DFT results

When Ta5Ga3 (space group I4/mcm) is calculated with r²SCAN, the volume is 16.6 Å³/atom.